Simulation summary

Formula  Space group  System  Method  Remark  Top optical phonon [cm⁻¹]
Sr2ScNbO6  R-3, rhombohedral  using the Sr2ScBiO6 cell parameters  SevenNet-0+D3(BJ) (machine-learned potential)  without LO-TO splitting  736
W3NbC4  P-6m2, hexagonal  -  GGA-PBEsol  without LO-TO splitting  748
strontium metatantalate  C2/m, monoclinic  +2.4% [100]/[010] shear strain  r2SCAN meta-GGA  without LO-TO splitting  859
SrGaSi  I41md  -  GGA-PBEsol  without LO-TO splitting  331
ordered Ba0.5Ca0.5AuAg  P-3m1, trigonal  -  HSE06 hybrid DFT  without LO-TO splitting  169
Na4TlI5  Immm, orthorhombic  -  r2SCAN meta-GGA  without LO-TO splitting  156
In4BiSb3  P-43m, cubic  +1.6% [001] uniaxial strain  MACE-MPA-0 (machine-learned potential)  without LO-TO splitting  168
TaNbMo8  Cmmm  +2% biaxial strain in the (001) plane, other dimensions held  MACE-MPA-0 (machine-learned potential)  without LO-TO splitting  228